compound	system	method	E(ε) − E(0) [meV per atom]	mean normal membrane stress (tension positive) [N/m]
In3GaSe3S	two-dimensional structure, biaxial strain ε∥ = +1.5%	PET-OMAD-S (machine-learned potential)	3.300	1.032